First-principles data

1. gas-phase ion-pair dissociation e⁻ + C₂F₅Cl → CF₃CFCl⁺ + F⁻ + e⁻, parent molecule: chloropentafluoroethane: PBE0-D3(BJ)//ωB97X-D3(BJ) (remark: not checked against measurements) reaction threshold energy from thermochemistry at 0 K 10.56 eV
2. e + MoCl(OH) → Cl + Mo(OH)+ + 2e (dissociative ionization, gas phase): CCSD(T)//ωB97X-D3(BJ) (remark: not checked against measurements) reaction threshold energy from thermochemistry at 0 K 11.81 eV
3. gas-phase EI fragmentation pathway GaH₂(NiPr₂) + e⁻ → GaH(NiPr₂) + H⁺ + 2e⁻: ωB97M-V//ωB97X-D3(BJ) (remark: not checked against measurements) reaction threshold energy from thermochemistry at 0 K 16.92 eV
4. gas-phase dissociative ionization e⁻ + Mo(C4H6) → Mo⁺ + 1,3-C4H6 + 2 e⁻, ligand: butadiene: PBE0-D3(BJ)//ωB97X-D3(BJ) (remark: not checked against measurements; a ground state's spin is unsure) reaction threshold energy from thermochemistry at 0 K 8.37 eV
5. e + TaFCl → F + TaCl+ + 2e (dissociative ionization, gas phase): r2SCAN-D4//ωB97X-D3(BJ) (remark: not checked against measurements; a ground state's spin is unsure) reaction threshold energy from thermochemistry at 0 K 14.15 eV
6. the gas-phase ion-pair formation e⁻ + [LiH]2 → LiH⁺ (as loosely held pieces) + LiH⁻ + e⁻: r2SCAN-D4//ωB97X-D3(BJ) (remark: not checked against measurements) reaction threshold energy from thermochemistry at 0 K 9.13 eV
7. gas-phase ion-pair formation e⁻ + SeMe(SiH3) → SeMe⁻ + SiH3⁺ + e⁻: ωB97M-V//ωB97X-D3(BJ) (remark: not checked against measurements) reaction threshold energy from thermochemistry at 0 K 9.43 eV
8. the gas-phase dissociative electron attachment e⁻ + Ti(OEt) → Ti⁻ + OEt: CCSD(T)//ωB97X-D3(BJ) (remark: not checked against measurements; a ground state's spin is unsure; a structure keeps a stray imaginary mode) reaction threshold energy from thermochemistry at 0 K 3.99 eV
9. the gas-phase ion-pair formation e⁻ + TiCl2I → TiClI⁺ + Cl⁻ + e⁻: ωB97M-V//ωB97X-D3(BJ) (remark: not checked against measurements) reaction threshold energy from thermochemistry at 0 K 8.79 eV
10. gas-phase dissociative electron attachment e⁻ + GeMe3(NEt2) → GeMe2(NEt2)⁻ + CH3: r2SCAN-D4//ωB97X-D3(BJ) (remark: not checked against measurements) reaction threshold energy from thermochemistry at 0 K 1.74 eV
11. the gas-phase ion-pair formation e⁻ + GaCl2(SMe) → GaCl2⁻ + SMe⁺ + e⁻: r2SCAN-D4//ωB97X-D3(BJ) (remark: not checked against measurements) reaction threshold energy from thermochemistry at 0 K 9.29 eV
12. dissociative electron ionisation of an isolated (CF₃)₂C=CH₂ molecule into H⁺, neutral (CF₃)₂CCH and 2 outgoing electrons, parent molecule: hexafluoroisobutene: B2GP-PLYP-D3(BJ)//ωB97X-D3(BJ) (remark: this method's mean absolute error is over its lab check's limit) reaction threshold energy from thermochemistry at 0 K 18.39 eV
13. dissociative electron capture by gaseous W(CO)₂(PH₃) to form the W(CO)₂⁻ anion and neutral PH₃: r2SCAN-D4//ωB97X-D3(BJ) (remark: not checked against measurements) reaction threshold energy from thermochemistry at 0 K 0.38 eV
14. gas-phase dissociative electron attachment e⁻ + SiCpMe2 → SiMe2⁻ + Cp: B2GP-PLYP-D3(BJ)//ωB97X-D3(BJ) (remark: not checked against measurements) reaction threshold energy from thermochemistry at 0 K 1.69 eV
15. gas-phase dissociative ionization e⁻ + TiCp2Me → TiCpMe⁺ + Cp + 2 e⁻: PBE0-D3(BJ)//ωB97X-D3(BJ) (remark: not checked against measurements) reaction threshold energy from thermochemistry at 0 K 10.03 eV
16. the gas-phase ion-pair formation e⁻ + SiMe3(NHSiMe3) → SiMe2(NHSiMe3)⁺ + CH3⁻ + e⁻: PBE0-D3(BJ)//ωB97X-D3(BJ) (remark: not checked against measurements) reaction threshold energy from thermochemistry at 0 K 9.30 eV
17. gas-phase dissociative ionization e⁻ + TiCpCl → TiCp + Cl⁺ + 2 e⁻: ωB97M-V//ωB97X-D3(BJ) (remark: not checked against measurements; a ground state's spin is unsure) reaction threshold energy from thermochemistry at 0 K 18.53 eV
18. gas-phase EI fragmentation pathway Pt(O₂CH)₂ + e⁻ → [Pt(O₂CH)]⁺ + O₂CH + 2e⁻: B2GP-PLYP-D3(BJ)//ωB97X-D3(BJ) (remark: not checked against measurements) reaction threshold energy from thermochemistry at 0 K 13.38 eV
19. gas-phase dissociative ionization e⁻ + IrCp(C2Me2) → IrCp + MeC≡CMe⁺ + 2 e⁻, C2Me2: 2-butyne: B2GP-PLYP-D3(BJ)//ωB97X-D3(BJ) (remark: not checked against measurements) reaction threshold energy from thermochemistry at 0 K 13.98 eV
20. gas-phase negative ion formation via e⁻ + ReO₂Br → ReO₂⁻ + Br: CCSD(T)//ωB97X-D3(BJ) (remark: not checked against measurements; some of this molecule's thresholds have a large triples correction) reaction threshold energy from thermochemistry at 0 K 1.68 eV
21. the gas-phase dissociative electron attachment e⁻ + MoBr2 → MoBr + Br⁻: PBE0-D3(BJ)//ωB97X-D3(BJ) (remark: not checked against measurements) reaction threshold energy from thermochemistry at 0 K 0.02 eV
22. gas-phase EI fragmentation pathway PtBr₂(CO)₂ + e⁻ → [PtBr₂(CO)]⁺ + CO + 2e⁻: r2SCAN-D4//ωB97X-D3(BJ) (remark: not checked against measurements) reaction threshold energy from thermochemistry at 0 K 11.02 eV
23. gas-phase dissociative electron attachment e⁻ + InHMeCl → InMeCl⁻ + H: PBE0-D3(BJ)//ωB97X-D3(BJ) (remark: not checked against measurements) reaction threshold energy from thermochemistry at 0 K 0.75 eV
24. e + TiBr₂ → Br + TiBr+ + 2e (dissociative ionization, gas phase): PBE0-D3(BJ)//ωB97X-D3(BJ) (remark: not checked against measurements) reaction threshold energy from thermochemistry at 0 K 11.34 eV
25. O⁻ formation via the gas-phase ion-pair process IrO + e → O⁻ + Ir⁺ + e: PBE0-D3(BJ)//ωB97X-D3(BJ) (remark: not checked against measurements; a ground state's spin is unsure) reaction threshold energy from thermochemistry at 0 K 12.06 eV
26. gas-phase ion-pair dissociation e⁻ + SiClBr₃ → SiClBr₂⁺ + Br⁻ + e⁻: PBE0-D3(BJ)//ωB97X-D3(BJ) (remark: not checked against measurements) reaction threshold energy from thermochemistry at 0 K 8.23 eV
27. gas-phase dissociative ionization e⁻ + ZnMe(CH2tBu) → Zn(CH2tBu)⁺ + CH3 + 2 e⁻: B2GP-PLYP-D3(BJ)//ωB97X-D3(BJ) (remark: not checked against measurements) reaction threshold energy from thermochemistry at 0 K 9.69 eV
28. gas-phase dissociative electron attachment e⁻ + ZnEt(OtBu) → Zn(OtBu) + C2H5⁻: PBE0-D3(BJ)//ωB97X-D3(BJ) (remark: not checked against measurements) reaction threshold energy from thermochemistry at 0 K 3.23 eV
29. gas-phase dissociative ionization e⁻ + B(OiPr) → B + OiPr⁺ (rearranged) + 2 e⁻: B2GP-PLYP-D3(BJ)//ωB97X-D3(BJ) (remark: not checked against measurements) reaction threshold energy from thermochemistry at 0 K 11.91 eV
30. the gas-phase ion-pair formation e⁻ + InCl2(NH2) → InCl2⁺ + NH2⁻ + e⁻: PBE0-D3(BJ)//ωB97X-D3(BJ) (remark: not checked against measurements) reaction threshold energy from thermochemistry at 0 K 10.38 eV
31. the gas-phase dissociative ionization e⁻ + SiCl2(NH3) → SiCl2 + NH3⁺ + 2 e⁻: CCSD(T)//ωB97X-D3(BJ) (remark: not checked against measurements) reaction threshold energy from thermochemistry at 0 K 10.97 eV
32. gas-phase negative ion formation via e⁻ + GeCl₂ → GeCl⁻ + Cl: ωB97M-V//ωB97X-D3(BJ) (remark: not checked against measurements) reaction threshold energy from thermochemistry at 0 K 2.85 eV